GFN1-xTB (tight binding) predicts that In₃Al₃NP₅ in P3m1, trigonal (external pressure of 4.5 GPa) (remark: without LO-TO splitting) has an ω_max(Γ) of 461 1/cm.